compound & case & functional & remark & binding energy (positive if bound) relative to 2 separate atoms of interstitial F 5.2 Å into the amorphous Al2O3 (Fermi level at the VBM of bixbyite In2O3) [eV] & binding energy (positive if bound) relative to 2 separate atoms of interstitial F 5.2 Å into the amorphous Al2O3 (Fermi level at mid-gap of bixbyite In2O3) [eV] & binding energy (positive if bound) relative to 2 separate atoms of interstitial F 5.2 Å into the amorphous Al2O3 (Fermi level at the CBM of bixbyite In2O3) [eV] \\
\hline
near-interface O vacancy with 2 incorporated F atoms in an amorphous Al$_2$O$_3$/bixbyite In$_2$O$_3$(001) stack & within non-crystalline Al$_2$O$_3$, 1.9 Å from interface no. 1 & HSE06 & one site in one model; includes a wider rearrangement of the stack; a lower structure may be missing; not checked against measurements & -1.52 & 1.19 & 1.19 \\